Simulation summary

[r2SCAN] YOF [P2/c]: bulk modulus K = 125 GPa
[HSE06] Al31Ir3Os5Fe8 [#25]: theoretical minimum vertical gap between the valence and conduction bands = 0.89 eV
[r2SCAN] Tb4Ba3O9 [#155], (01-15)-oriented surface: surface energy σ = 1.02 J m⁻²
[Boltzmann equation in r2SCAN] SiTe2 [#43], temperature: 300: r2SCAN BTE lattice thermal conductivity at room temperature, averaged over x, y and z = 0.34 W m⁻¹ K⁻¹, lattice thermal conductivity along the least conductive direction at room temperature (BTE, r2SCAN) = 0.20 W m⁻¹ K⁻¹, lattice thermal conductivity anisotropy ratio κ_max/κ_min at room temperature (BTE, r2SCAN) = 2.15, average relative linewidth ⟨Γ/ω⟩ at room temperature from the r2SCAN phonon Boltzmann equation = 3.80 %, relative coherence contribution to the lattice thermal conductivity at room temperature (BTE, r2SCAN) = 33.00 %
[r2SCAN] AlBeAsTe [#31]: κph,a (300 K, r2SCAN BTE) = 49.47 W m⁻¹ K⁻¹, b-axis κl at room temperature obtained by solving the BTE with the r²SCAN functional = 40.41 W m⁻¹ K⁻¹, κL along c at room temperature (r2SCAN-BTE) = 42.07 W m⁻¹ K⁻¹, mean free path above which phonons carry half of the heat at room temperature (Boltzmann transport, r²SCAN) = 187.9 nm, κL (avg., isotopically pure, 300 K, r2SCAN-BTE) = 50.66 W m⁻¹ K⁻¹, τ_4ph⁻¹/τ_tot⁻¹ for heat-carrying modes (r2SCAN-BTE, T = 300 K) = 7.8 %
[r2SCAN] SnAuLa [#216]: theoretical band gap = 0.26 eV
[r2SCAN] InCu4B6Se6 [#148], (21-31)-oriented surface (remark: perhaps lowered by a distortion): surface energy σ = 0.46 J m⁻²
[r2SCAN] SnAuNi2Sc3Sb2 [#156], (01-12)-oriented surface, no spin (remark: may be polar): surface energy σ = 1.39 J m⁻²
[HSE06] CuLiTe [#216]: theoretical band gap = 2.20 eV
[PBEsol] CoFeWVSi2 [#26]: bulk modulus K = 259 GPa
[r2SCAN+U] WIr2O6 [#136]: net magnetic moment μ = 0.00 μ_B/atom
[r2SCAN+U with the gap of HSE06, with independent particles] Ti2VO6 [P42/mnm]: k (film, λ = 193 nm) = 1.60, n (film, λ = 193 nm) = 2.25
[HSE06] Nb2S3I4 [#5]: theoretical minimum vertical gap between the valence and conduction bands = 1.65 eV
[r2SCAN+U] TiMnGeO5 [#58]: wavenumber of the lowest optical phonon at the Γ point = -80 1/cm
[r2SCAN+U] VHfO3 [#148]: elastic shear modulus = 72 GPa, elastic modulus (E) = 190 GPa
[r2SCAN] Mg9ScN2 [#160]: formation energy per atom = -0.52 eV per atom
[HSE06] CaO2 [#205]: theoretical minimum vertical gap between the valence and conduction bands = 5.74 eV
[G0W0 with the Bethe-Salpeter equation (from r2SCAN)] SrCaTa2Nb2O12 [P-3]: theoretical G0W0+BSE optical gap = 5.04 eV, lowest direct excitonic transition energy from G₀W₀ and the Bethe–Salpeter equation = 5.04 eV, theoretical excitonic binding energy entering the optical bandgap = 1.20 eV
[r2SCAN] ordered AuHg0.75Zn0.25 [#123]: density ρ = 16.22 g/cc, formation energy ΔEcp relative to the most competing phases = 94 meV/atom, cohesive energy per atom = 2.06 eV per atom, total density of states (TDOS) at EF = 0.27 per eV per atom
[HSE06] ordered Mg0.5Zn0.5S [#31]: theoretical minimum vertical gap between the valence and conduction bands = 3.85 eV, density ρ = 3.00 g/cc, formation energy ΔEcp relative to the most competing phases = 17 meV/atom
[r2SCAN] La4Si3 [#220], (321)-oriented surface: surface energy σ = 1.00 J m⁻²
[r2SCAN] PrTiN2 [Pnma]: volume per atom = 13.3 Å^3/atom
[r2SCAN] K2Ge2TaNbO10 [Pna21]: formation energy per atom = -2.47 eV per atom
[r2SCAN+rVV10] In4Ge(PF6)4Cl2 [C2]: formation energy per atom = -2.48 eV per atom
[r2SCAN] Ag2Ge2Sb2Se5S [#4]: formation energy per atom = -0.18 eV per atom
[G0W0 from r2SCAN, with spin-orbit coupling where it matters, at 300 K] alpha-GeTe [R3m]: conduction-band density of states mass from G₀W₀ = 0.53 mₑ
[PBE0] Ta2NaRb3Cs2O8 [#146]: volume per atom = 23.8 Å^3/atom
[r2SCAN+rVV10] GaMgSiAs3 [#9]: formation energy per atom = -0.38 eV per atom
[r2SCAN] NbBe2LiO4 [#194]: net magnetic moment μ = 0.00 μ_B/atom
[HSE06] Pt2GeO6 [Pnnm]: theoretical minimum vertical gap between the valence and conduction bands = 2.35 eV, theoretical band gap with SOC = 2.40 eV
[r2SCAN+rVV10] ordered W0.75Mo0.25Te2 [#194], (0001)-oriented surface: ionization energy = 4.89 eV
[r2SCAN] delafossite CuRhO2 [R-3m]: net magnetic moment μ = 0.00 μ_B/atom